We ran B3LYP-D4/C-PCM on the intermediate species in In–As bond rupture through attack of OH⁻ on In(OH)2(H2O)-AsH2 (a molecular model of InAs) in aqueous medium (4 further explicit waters, etchant at 1 mol/L, hydrolysis; at this point: with the bond broken and no new group other than water on the metal) and found that its length of the In–As bond to the leaving group is 4.595 Å. When the Si_Hf–N_O pair in ordered Hf0.5Zr0.5O2 in Pc (polar orthorhombic phase, alternating Hf and Zr (001) planes, +3 charge state, 3-fold coordinated O site, C1 symmetry) is calculated with PBEsol at r²SCAN's lattice, the interatomic distance d_N–O from the defect N, averaged over 2 adjacent O atoms is 1.451 Å and the interatomic distance d_Si–O from the defect Si, averaged over 2 adjacent O atoms is 1.717 Å. We ran r²SCAN on an In atom (with a share of the trapped electrons; neighbours O at 2.15, 2.18, 2.23, 2.53 and 2.65 Å; nearest metal Zn at 3.13 Å; 1.75 Å from the defect) at an O vacancy (charge 0; the missing O was bonded to 2 In and 2 Zn; nearest metals In at 1.6 Å, In at 1.8 Å, Zn at 2.3 Å, Zn at 2.5 Å and Zn at 3.2 Å) in amorphous mixed oxide of indium, gallium and zinc in the atomic proportions 3:1:1 (remark: a learned potential made the glass; includes a lasting rearrangement of the glass) and found that its gain ΔNs in sphere-integrated s-state occupation, referenced to the same atom in the defect-free system is 0.10. When a Ga atom (bonded to 4 O; 3.65 Å from the defect) at interstitial H (charge +1; as a hydroxyl; nearest metals Zn at 2.3 Å, Zn at 2.4 Å, Zn at 2.4 Å, Zn at 2.6 Å and Ga at 3.6 Å) in a-GaZnO (Ga:Zn = 1:1) is calculated with LAK on r²SCAN geometries (remark: such values missed their lab check; a learned potential made the glass), the C_Q(⁷¹Ga) is 16.9 MHz.